{"formula": "MnSnTi2O6", "sg": "R3", "xc": "PBEsol", "calculated density [g cm⁻³]": 5.361, "average nearest-neighbor distance ⟨dNN⟩ [Å]": 1.958, "a [Å]": 5.349, "cell length c [Å]": 13.70, "average distance from the Sn site to its 6 nearest neighbors [Å]": 2.438}
{"formula": "HfZr2S6", "sg": "Immm", "xc": "PBE", "calculated density [g cm⁻³]": 5.023, "average nearest-neighbor distance ⟨dNN⟩ [Å]": 2.694, "a [Å]": 4.424, "b lattice parameter [Å]": 6.247, "cell length c [Å]": 13.24, "average distance from the S site to its 4 nearest neighbors [Å]": 2.705}